When the point defect Co_Ta in gamma-tantalum oxynitride (most favourable growth environment for this defect, position 4i, (x, y, z) = (0.19, 0, 0.8)) is calculated with r2SCAN with HSE06 band edges, the energy of formation for net charge -4 with the electron chemical potential at the VBM is 13.95 eV. When the (100) surface of clinopyroxene zinc metasilicate (space group C2/c, No. 15) (terminated by a half layer of Zn, with 2 O beneath, from the bulk band edges) is calculated with HSE06, the E_vac − E_CBM is 1.82 eV. We ran HSE06 on the (110) surface of AlCuTeS (space group I212121, No. 24) (CuAlTe2-terminated, with CuAlS2 beneath, from the bulk band edges) and found that its IP is 5.83 eV. We ran r2SCAN with HSE06 band edges on the point defect V_O in Ca6K2Si4O15 (space group P2/c, No. 13) (Wyckoff site 4g, x = 0.29, y = 0.49, z = 0.99) (remark: further charges may be stable) and found that its FWHM at 300 K of the luminescence from hole capture by a centre of charge 0 is 0.77 eV.